{"compound": "AsO8Sc2V", "space_group": "Amm2", "system": "+0.75% equibiaxial strain in (001)", "method": "DFT-PBEsol", "median of the energy distribution of optical transitions [eV]": 6.948, "E_strain [meV per atom]": 0.698, "mean in-plane stress (negative in compression) [GPa]": 1.343}
{"compound": "INiO6Rb", "space_group": "P312", "system": "at 3 GPa", "method": "DFT-PBEsol", "median of the energy distribution of optical transitions [eV]": 3.657}
{"compound": "CuNbO3", "space_group": "P2_1/c", "system": "-0.8% equibiaxial strain in (100)", "method": "DFT-PBEsol", "median of the energy distribution of optical transitions [eV]": 3.190, "E_strain [meV per atom]": 0.827, "mean in-plane stress (negative in compression) [GPa]": -1.363}
{"compound": "orthorhombic CaO3Zr", "space_group": "Pnma", "system": "-1.6% uniaxial deformation along [010]", "method": "DFT-PBEsol", "median of the energy distribution of optical transitions [eV]": 7.978, "E_strain [meV per atom]": 2.766, "tension-positive uniaxial stress [GPa]": -4.120}